Calculated properties

Cu2MgSiTe4 (I-42m, tetragonal), temperature: 300, bands: hse06, carriers: electrons, doping: 19 by strained cells' levels (r2SCAN, without spin-orbit coupling) → deformation potential constant E1 for electrons 3.4 eV
SrZnO2 (strontium zinc oxide) (Pnma, orthorhombic) by PBEsol, with HSE06's band energies → ambipolar electron-hole mobility 7.9 cm2/V·s
Ho2FeAl3 (R-3m), (01-15) surface by r2SCAN+rVV10 → work function 3.69 eV
Mn2Fe5 (P-1, triclinic) by r2SCAN → maximum magnetic moment on an individual atom 3.58 μB, saturation magnetization 1.73 T, unsigned degree of spin polarisation at EF 28 %, energy advantage of parallel spin alignment over the best alternative arrangement -11 meV per magnetic atom
wurtzite-derived Zn3MoN4, start: r²SCAN by GW (G0W0@r2SCAN) → calculated band gap 3.33 eV
TbScGe (I4/mmm, tetragonal) by r2SCAN → photon-energy span of the hyperbolic band 0.00 eV, chroma C* 6, CIE 1976 lightness (L*) 76, redness (a*) 0.00, b* color value (+ yellow, − blue) 6, minimum plasma energy over polarizations 1.53 eV
V2F7 (Pbcn, orthorhombic) by r2SCAN → atomic volume 12.6 A^3/atom
HgCdTeSe (R3m) by HSE06+D3 → formation enthalpy -0.40 eV per atom
double perovskite Sr2CaTeO6, (111)-oriented surface by r2SCAN → surface formation energy 1.32 J m-2
Mg4CdSe5 (P3m1, trigonal), temperature: 300, mass of: Cd, mass: 24.3 by Boltzmann equation in r2SCAN, with Cd's mass set to 24.3 → r2SCAN BTE 4ph share of heat-carrying phonon scattering at room temperature with mass substitution on one element 18.3 %, Λ50 at room temperature (phonon BTE, r2SCAN, mass of one element changed) 82.8 nm, a-axis lattice thermal conductivity κ_lat at room temperature with mass substitution on one element (r2SCAN, phonon BTE) 15.13 W/mK, b-axis lattice thermal conductivity at room temperature (BTE, r2SCAN) with the atomic mass of one element changed 15.13 W/mK, κL along c at room temperature (r2SCAN BTE, mass of one atomic species changed) 11.45 W/mK
Ti2ReHg (P4/mmm, tetragonal), (001)-oriented surface by r2SCAN+rVV10 → surface formation energy 1.69 J m-2
CsNi4Sb2 (R-3m, rhombohedral) by r2SCAN → calculated band gap 0.00 eV